First-principles data

crystal & case & method & remark & adsorption energy of the intact molecule, negative when bound [eV] \\
\hline
W (110), bare & tetraisopropoxohafnium adsorbed on a full inhibitor layer of butanethiol (bound by BuSH → C4H9* + S* + ½ H2; 2.7 per nm²), less one molecule per cell,, 1.48 nm² surface unit cell & r²SCAN+rVV10 & not checked against measurements & -2.14 \\
bare Cu(111) & 1,3-dimethylimidazol-2-ylidene adsorbed, 0.88 nm² cell & RPBE//r²SCAN+rVV10 & not checked against measurements & -0.36 \\
a-HfO2 with an OH site density of 6.7 sites/nm² & tricarbonyl(2,3-dimethylbutadiene)ruthenium adsorbed, 1.19 nm² surface unit cell & optB88-vdW//r²SCAN+rVV10 & not checked against measurements; one patch of a glass that a learned potential made & -1.19 \\
hydroxylated monoclinic ZrO2(-111), with 4.5 bridging OH per nm² & HfCl4 adsorbed on a full inhibitor layer of acetylacetone (enol) (bound by Hacac + OH* → C5H7O2* + H2O; 3.0 per nm²), less one molecule per cell,, 1.33 nm² cell & HSE06-D3(BJ)//r²SCAN+rVV10 & not checked against measurements; the reference layer relaxed to a lower form & -2.32 \\
a-SiO2 with an OH site density of 4.1 sites/nm² & MoCl5 adsorbed on a full inhibitor layer of ethanol (bound by EtOH + OH* → C2H5O* + H2O; 3.4 per nm²), 1.45 nm² surface unit cell & r²SCAN+rVV10 & not checked against measurements; one patch of a glass that a learned potential made; the slab has a lower form & -0.63 \\
amorphous Si3N4 film surface with NH2 and NH site densities of 4.3 and 4.3 nm⁻², respectively & 1-hexyne adsorbed, 1.16 nm² surface unit cell & ωB97M-V//r²SCAN+rVV10 & not checked against measurements; one patch of a glass that a learned potential made; the slab has a lower form & -0.83 \\
Mo (110), bare & p-toluidine adsorbed, 1.12 nm² surface unit cell & RPBE//r²SCAN+rVV10 & not checked against measurements & -1.17 \\
amorphous Al2O3 with 7.2 OH per nm² & isopropoxodimethylaluminium adsorbed on a full inhibitor layer of acetylacetone (enol) (bound by Hacac + OH* → C5H7O2* + H2O; 3.6 per nm²), less one molecule per cell,, 1.11 nm² cell & rev-vdW-DF2//r²SCAN+rVV10 & not checked against measurements; a better pose may have been missed; one patch of a glass that a learned potential made; the slab has a lower form & -1.09 \\